Fe₅Co₂Sn (space group I4/mmm, No. 139) | r2SCAN meta-GGA | isotropic aggregate V_S: 2.915 km/s | elastic-constant Debye temperature T_D: 415.6 K
CoNi₄Cu₂ (space group C2/m, No. 12) | PBEsol+DMFT | maximum PM-phase persistent d-shell moment: 1.230 Bohr magnetons | maximum instantaneous local moment of a d shell: 1.720 Bohr magnetons | mass enhancement factor: 2.691